Simulation summary

Crystal; Case; Theory; Remark; O 1s BE shift (initial state only) vs. mean O BE of the defect-free film [eV]; Initial-state O 1s core-level binding energy shift relative to the same atom in the defect-free structure [eV]
InGaZnO4 (amorphous, low density, 5.53 g/cm³); "O atom (bonded to 2 In and 3 Zn; 3.39 Å from the defect) at an O vacancy holding one H (charge +1; as H on metal; the missing O was bonded to 1 In, 1 Ga and 1 Zn; nearest metals Ga at 1.7 Å, Zn at 2.0 Å, In at 2.3 Å, Ga at 2.8 Å and Ga at 3.3 Å)"; r²SCAN; "not checked against measurements; a learned potential made the glass; includes a lasting rearrangement of the glass; without the cell's charged background, about 0.2 eV higher per unit of positive charge; with the core hole its sign may differ"; 0.29; 0.08